First-principles data

DFT-PBEsol predicts that Sr3Pd3Ga2Sn [Ima2] has an energy of formation of -0.65 eV per atom.
HSE06+D3(BJ) predicts that Hf₃S₃Se₂Te [P3m1, No. 156] (remark: doubtful: it includes the strain energy of another functional's geometry) has an energy of formation of -1.59 eV per atom.
DFT-r2SCAN gives FeCo3Pd [P-1] (P-1 order with 62% unlike pairs) (remark: doubtful: it includes the strain energy of another functional's geometry) an energy of formation of 0.02 eV per atom.
DFT-r2SCAN gives Nb₃Fe₈Zn [P3m1, No. 156] (remark: not the ground state; doubtful: it includes the strain energy of another functional's geometry) an energy of formation of 0.08 eV per atom.
DFT-HSE06 gives Ta2Co9Ni [P4/mmm] an energy of formation of -0.06 eV per atom.
HSE06+D3(BJ) predicts that C₇H₃F₂Bi [P2₁/m, No. 11] has an energy of formation of -0.06 eV per atom.
MACE-MPA-0 (machine-learned potential) gives Ti2Nb5 [C2/m] an energy of formation of 0.02 eV per atom.
DFT-r2SCAN gives NdRh₂Cd [Pmma, No. 51] an energy of formation of -0.48 eV per atom.
PET-OMat-S (machine-learned potential) gives Sn₂PbCdSe₄ [Cmmm, No. 65] an energy of formation of -0.48 eV per atom.
DFT-PBEsol gives WB₂ (tungsten diboride) [R-3m, No. 166] an energy of formation of -0.39 eV per atom.
DFT-r2SCAN predicts that Sr₃Cr₂C₈ [R-3m, No. 166] has an energy of formation of 0.50 eV per atom.
SevenNet-0 (machine-learned potential) gives ZnGeF6 [P-31c] an energy of formation of -2.35 eV per atom.
OFR2 gives WAu₂ [P6/mmm, No. 191] an energy of formation of 0.51 eV per atom.
DFT-PBEsol gives AuNiPd₂ [P3m1, No. 156] an energy of formation of 0.07 eV per atom.
rev-vdW-DF2 predicts that WZrSe₃Te [P-3m1, No. 164] has an energy of formation of -0.71 eV per atom.
PET-OMAD-S (machine-learned potential) predicts that Ti4AlC2Se [P-6m2] has an energy of formation of -0.95 eV per atom.
r²SCAN-L predicts that SrGeF₆ (strontium hexafluorogermanate) [Fm-3m, No. 225] has an energy of formation of -3.12 eV per atom.
DFT (LDA) gives Y₄AuAsSe₂ [P2/m, No. 10] (remark: doubtful: it includes the strain energy of another functional's geometry) an energy of formation of -1.58 eV per atom.
DFT-r2SCAN gives Ge2BiSbTe5 [P1] an energy of formation of -0.08 eV per atom.
DFT-PBEsol predicts that TaCoSi [Cmcm, No. 63] has an energy of formation of -0.71 eV per atom.
DFT-HSE06 gives Mg₂Mn₄Se₄TeS [Cm, No. 8] (remark: doubtful: it includes the strain energy of another functional's geometry) an energy of formation of -1.10 eV per atom.
DFT-r2SCAN gives Ba₅Ga₅Ge [P-6m2, No. 187] an energy of formation of -0.56 eV per atom.
DFT-HSE06 gives CaMgTa4O10 [Amm2] an energy of formation of -2.57 eV per atom.
DFT-r2SCAN predicts that NiTa₃Nb₂Ru₆ [P4mm, No. 99] has an energy of formation of -0.28 eV per atom.
DFT-r2SCAN gives In4GaAlAs6 [Cm] an energy of formation of -0.42 eV per atom.
WC predicts that NbRu₃ [I4/mmm, No. 139] (remark: doubtful: it includes the strain energy of another functional's geometry) has an energy of formation of -0.07 eV per atom.
DFT-r2SCAN gives Li₂Ga₂Se₃S [Fmm2, No. 42] an energy of formation of -0.94 eV per atom.
RPA@r²SCAN predicts that Na₂BrI [P4/mmm, No. 123] (remark: doubtful: it includes the strain energy of another functional's geometry) has an energy of formation of -1.79 eV per atom.
r²SCAN+SOC gives Zr2WAl2 [P4/mbm] an energy of formation of -0.26 eV per atom.
MACE-MPA-0 (machine-learned potential) gives In₅Sn₂ [C2/m, No. 12] (remark: doubtful: it relaxed to a cell whose proportions differ from the given one's by over 8%) an energy of formation of 0.01 eV per atom.
MS-PBEl gives Ti₄RuFe₃ [I4/mmm, No. 139] (I4/mmm site ordering, fraction of unlike pairs = 42%) (remark: doubtful: it includes the strain energy of another functional's geometry) an energy of formation of -0.54 eV per atom.
PET-OMat-S (machine-learned potential) predicts that Mn₂SeTe [Cm, No. 8] has an energy of formation of -0.21 eV per atom.